At the r2SCAN+rVV10 level, the reaction SiCl3* + H* → SiCl2* + HCl(g) (elimination from an adsorbed fragment; the group's Cl leaves with the other site's H, and its Si atom bonds to that site) at two bonded surface atoms (Ge-SiCl3 and Ge-H) on Si(110) slab with the remaining surface sites capped by H atoms (computational cell spanning 1.25 nm^2) shows a length of the new Si-Ge bond in the product of 2.36 Å.
According to r2SCAN+rVV10, the reaction SiHCl3(g) → SiCl3* + H* (dissociative adsorption) at neighbouring atoms of two dimers in one row (bare Ge and bare Ge) on clean Ge(001)-2×1 (2.56 nm² cell) has a length of the new Si-Ge bond in the product of 2.35 Å and a length of the new H-Ge bond in the product of 1.54 Å.